First-principles data

Crystal  Symmetry  System  Theory  Remark  Result
TaCo2In  Fm-3m  -  LAK  -  density of states within about 0.4 eV of the Fermi level 0.350 states/eV per atom; spin polarisation near the Fermi level 10.13 %; largest spin moment on one atom 1.327 μB
Hf3Ta2NbC6  P3m1  Sc substituting for Ta (site 1 of 2), 1 of 6 replaced  r²SCAN+SOC  -  density of states within about 0.4 eV of the Fermi level 0.240 states/eV per atom
PbSi5Ge6  P3m1  neutral Ge vacancy defect (site 2 of 6), simulation box of 36 atoms  r²SCAN+rVV10  -  density of states within about 0.4 eV of the Fermi level 0.168 states/eV per atom
FeCoNi2  P4/mmm  neutral Co vacancy defect, simulation box of 32 atoms  GGA-PBEsol  -  density of states within about 0.4 eV of the Fermi level 0.861 states/eV per atom; spin polarisation near the Fermi level -43.73 %; net spin moment of the cell 42.66 μB; largest spin moment on one atom 2.812 μB
Cu4Zn3  R-3  Al substituting for Zn, 16.7% Al  MGGAC  -  density of states within about 0.4 eV of the Fermi level 0.242 states/eV per atom
BaHg2  Imma  Au substituting for Hg, 1 of 16 replaced  LDA  -  density of states within about 0.4 eV of the Fermi level 0.564 states/eV per atom
CaMgYZn  F-43m  Al substituting for Zn, 1 in 8  GGA-PBEsol  -  density of states within about 0.4 eV of the Fermi level 0.730 states/eV per atom
TaNbNi2Pt2  Pmm2  -  GGA-PBEsol  -  density of states within about 0.4 eV of the Fermi level 0.666 states/eV per atom; energy of mixing from NbNiPt and TaNiPt in the Pmmn structure 2.131 meV/atom
Zr3TaSi2  Fmm2  W substituting for Ta, 1 of 6 replaced  GGA-PBEsol  -  density of states within about 0.4 eV of the Fermi level 0.478 states/eV per atom
TiPdNi4  F-43m  neutral Ti vacancy defect, simulation box of 24 atoms  GGA-PBEsol  -  density of states within about 0.4 eV of the Fermi level 1.378 states/eV per atom
ScAgGa  P-6m2  Pd substituting for Ag, doped with 16.7% palladium  r²SCAN  -  density of states within about 0.4 eV of the Fermi level 0.565 states/eV per atom
Ba2MgPtO6  Fm-3m  Zn substituting for Mg, 1 of 4 replaced  r²SCAN  -  density of states within about 0.4 eV of the Fermi level 0.644 states/eV per atom
FeCo2PtNi4  P4mm  neutral Co vacancy, 32-atom cell  r²SCAN  -  density of states within about 0.4 eV of the Fermi level 0.834 states/eV per atom; spin polarisation near the Fermi level -63.07 %; net spin moment of the cell 38.42 μB; largest spin moment on one atom 3.163 μB
ZnV2O4  I41/amd  Cu substituting for Zn, 1 in 4  r²SCAN  not the ground state  density of states within about 0.4 eV of the Fermi level 0.503 states/eV per atom; spin polarisation near the Fermi level 99.59 %; net spin moment of the cell 15 μB; largest spin moment on one atom 1.563 μB
ZrSnS2Te2  P-3m1  -  N12  -  density of states within about 0.4 eV of the Fermi level 0.484 states/eV per atom
SiBi3S6  Cmc2_1  -  HSE  -  density of states within about 0.4 eV of the Fermi level 0.313 states/eV per atom
BaPtGe3  Fmm2  -  r²SCAN  -  density of states within about 0.4 eV of the Fermi level 0.322 states/eV per atom
Zn2Ga  I4/mmm  neutral N interstitial, 27-atom cell  GGA-PBEsol  -  density of states within about 0.4 eV of the Fermi level 0.266 states/eV per atom
Ti2AlC  R3m  Zr substituting for Ti (site 1 of 2), 1 of 14 replaced  r²SCAN+D3(BJ)-ATM  -  density of states within about 0.4 eV of the Fermi level 0.406 states/eV per atom
La2Co3CuAs4  P-4m2  Al substituting for As (site 2 of 3), doped with 25% aluminum  GGA-PBEsol  -  density of states within about 0.4 eV of the Fermi level 0.756 states/eV per atom; spin polarisation near the Fermi level -14.02 %; net spin moment of the cell 0.708 μB; largest spin moment on one atom 0.670 μB
Ti2TaNbAl10Hg2  P4mm  middle pair  HSE  -  density of states within about 0.4 eV of the Fermi level 0.397 states/eV per atom
Ti2InS  R-3m  Br substituting for S, doped with 14.3% bromine  r²SCAN  -  density of states within about 0.4 eV of the Fermi level 0.831 states/eV per atom
Ca2Ir3PdGe4  P-4m2  neutral Pd-on-Ca antisite, 30-atom cell  r²SCAN+SOC  -  density of states within about 0.4 eV of the Fermi level 0.423 states/eV per atom
YRhPtSi2  Cmme  Zr substituting for Y, 1 of 6 replaced  HSE  -  density of states within about 0.4 eV of the Fermi level 0.279 states/eV per atom